| Compound | Space group | System | Theory | Remark | Result |
|---|---|---|---|---|---|
| O2 adsorbed on F-bearing α-quartz SiO2(0001) (9.7 F per nm²) | - | adsorbed without dissociation, 0.70/nm² | rev-vdW-DF2//r²SCAN+rVV10 | not checked against measurements | binding energy to the surface (negative if bound) -0.08 eV |
| baddeleyite (ZrO2) | - | As_Zr defect, charge state -1, free-carrier scattering neglected, defect concentration 1 × 10²⁰ cm⁻³, T = 300 K, RTA | HSE06 (partly with r²SCAN force constants) + T-matrix and Boltzmann transport | the same calculation in r2SCAN missed its lab check on dopants that give free carriers; the defect's scattering is probably a little low; the host's anharmonic force constants fit less well than usual | MFP at the 50% point of the phonon thermal conductivity accumulation function 27 nm |
| gas-phase dissociative electron attachment e⁻ + Ti(OEt)2 → Ti(OEt)⁻ + OEt | - | - | CCSD(T)//ωB97X-D3(BJ) | not checked against measurements; a structure keeps a stray imaginary mode | thermochemical threshold at 0 K 4.38 eV |
| Mg_Hf point defect close to the interface of amorphous HfO2 on amorphous InGaZn4O7 | - | a-HfO2 side, 0.7 Å from interface 1, site with 5 O nearest neighbors | HSE06 | one site in one model; a metastable level; involves a charge at which the stack's own anions bond to each other; not converged with the cell's size; this method missed its lab check | Et − Ev (+2/+1), a-InGaZn4O7 1.76 eV; EC − Et (+2/+1, a-InGaZn4O7) 0.71 eV; Et − Ev (+2/+1), a-HfO2 1.49 eV; EC − Et (+2/+1, a-HfO2) 4.07 eV |
| MFM capacitor at 0 V (ferroelectric: Pca21 Hf0.5Zr0.5O2 (111), both electrodes: Pt (111)) | - | 6 cation planes thick, ordered alloy, fcc Pt strained to fit the film, abrupt single-domain model, polarization counted from cubic fluorite, with 1 O removed for each outermost cation at its top interface, polarized toward the top interface | r²SCAN+rVV10 | not checked against measurements; an electrode reconstructed; the film became polar in the plane at an interface | Pz(film center)/Pz(bulk) 59 % |
| diamond(100)-(2×1), with one H on each dimer atom | - | etch step (*C)2(*CH)CH + NF2(g) → (*C)2(*CH)C• + NHF2(g) (NF2• taking H), 1.01 nm² cell | transition-state theory on HSE06-D3(BJ)//r²SCAN+rVV10 | this method missed its lab check on barriers; semilocal DFT tends to lower or remove radicals' barriers; the products lie above the transition state | decadic logarithm of the barrier-crossing frequency per vacant site in s⁻¹ from the gas at 1 Torr and 25 °C -13.5; decadic logarithm of the barrier-crossing frequency per vacant site in s⁻¹ from the gas at 1 Torr and 250 °C -6.7; decadic logarithm of the barrier-crossing frequency per vacant site in s⁻¹ from the gas at 1 Torr and 600 °C -2.9; log10 of the forward rate constant (s⁻¹) at 25 °C, starting from the adsorbed reactant -4.8 |
| aqueous conversion of [TiCl(OH)(H2O)4]⁺ (octahedral, doublet) to [TiCl(OH)(H2O)3]⁺ (trigonal bipyramidal, doublet) | - | balanced with H2O(l) | r²SCAN-D4/SMD//B3LYP-D4 with no outer waters | not checked against measurements | standard-state Gibbs free energy change (25 °C) 19.3 kJ mol⁻¹ |
| pristine Cu(100) | - | Cl atom (bonded to 4 Cu of the surface) of the adsorbed product of the step WCl5 → WCl4* + Cl*, 0.99 nm⁻² coverage | PBEsol ΔSCF on r²SCAN+rVV10 geometries | not checked against measurements; may be in another magnetic state; the product may have lower forms | Cl 2p3/2 binding energy shift relative to Cl bonded to H in gas-phase HCl (work function of the adsorbate-free surface added) -4.08 eV |
| TaC | Fm-3m | iron diffusing by the vacancy mechanism, substitutional on the C site, paired with V_C | r²SCAN | - | QTAIM charge of Fe in the ground-state configuration -1.34 e; μ(Fe) in the lowest-energy state 0 μB; defect relaxation volume in the ground state 6.5 Å^3; shortest Fe–Ta interatomic distance in the most stable configuration 2.31 Å |
| amorphous In-Zn-O with In:Zn = 5:1 | - | O atom (bonded to 3 In; 3.78 Å from the defect) at an O vacancy (charge +2; the missing O was bonded to 4 In; nearest metals In at 2.4 Å, In at 2.4 Å, In at 2.5 Å, In at 2.6 Å and Zn at 3.7 Å) | r²SCAN | such values missed their lab check; a learned potential made the glass | ¹⁷O QCC (C_Q) 4.53 MHz; EFG tensor asymmetry 0.44 |
| amorphous indium gallium zinc oxide with an atomic ratio of In:Ga:Zn = 2:3:1 | - | Ga atom (bonded to 5 O; 3.93 Å from the defect) at interstitial H (charge -1; as a hydroxyl; nearest metals Ga at 2.5 Å, In at 2.7 Å, Ga at 2.9 Å, In at 2.9 Å and Ga at 3.1 Å) | r²SCAN | not checked against measurements; a learned potential made the glass; metals trap two of the electrons, and in HSE06 such forms are almost never as stable as charge +1; without the cell's charged background, about 0.2 eV higher per unit of positive charge; with the core hole its sign may differ | ΔEB(Ga 1s, initial state) with respect to the pristine-film Ga average 0.09 eV; initial-state Ga 1s core-level binding energy shift relative to the same atom in the defect-free structure -0.03 eV |
| O_i near the a-HfO2/1L-MoS2 interface | - | 3.7 Å into the amorphous HfO2 from interface 2, bonded to 1 Hf + 1 O at charge +1, bonded to 3 Hf at charge -2, Fermi level at the VBM of monolayer MoS2, against O2 molecules | HISS | one site in one model; its depth differs with its charge; not checked against measurements | defect formation energy in charge state +1 1.04 eV; defect formation energy in charge state -2 3.64 eV |
| α-Al2O3 | R-3c | Hf on Al's site next to La on Al's site, charge 0, spin 1/2, about C3 symmetry, nucleus: Hf with 6 O at 2.06 to 2.11 Å, part of the defect and with the most spin | DD-PBE0 on HSE06 geometries | hardly checked against measurements for such a metal; the orbital term is left out, and may be large; the isotropic part lacks core polarization | isotropic hyperfine coupling constant of ¹⁷⁷Hf -0.33 MHz; ¹⁷⁷Hf anisotropic hyperfine parameter b (A∥ = a + 2b) 8.65 MHz |
| reaction Ru(C6H6)(chd)* + O* → Ru(chd)* + cyclo[CH(O)CHCHCHCHCH]* on Ru(10-11) | - | chd: 1,3-cyclohexadiene | harmonic transition-state theory on r²SCAN+rVV10//rev-vdW-DF2 | the same calculation in rev-vdW-DF2 missed its lab check on barriers; an adsorbate's ring lies on the surface, and has nearly left its metal; only an estimate, as no saddle converged | log10 kb (s⁻¹ per site, unit coverages) at 300 °C -15.6 |
| HfO2 | Pca21 | Ti on Hf's site next to Zr on Hf's site, charge -2, spin 1, about C1 symmetry, nucleus: O with 3 Hf at 2.11 to 2.17 Å and 1 Ti at 2.19 Å, 2.19 Å from the atom with the most spin | HSE06 | the electron may be partly the host's own | smallest-magnitude principal value of the ¹⁷O hyperfine tensor 1.41 MHz; intermediate-magnitude principal value of the ¹⁷O hyperfine tensor 1.98 MHz; ¹⁷O principal hyperfine coupling constant (largest in magnitude) 3.17 MHz; core spin-polarisation contribution to A_iso(¹⁷O) 0.26 MHz |
| a single C adatom on Rh(110) | - | - | PBEsol | not checked against measurements | E_ads (vs. isolated atom, negative = bound) -8.274 eV |